Calculated properties

crystal & space group & functional & computed smallest direct gap [eV] \\
\hline
Hf$_{2}$N$_{2}$Te & P4$_{2}$/mmc & DFT-r2SCAN & 1.19 \\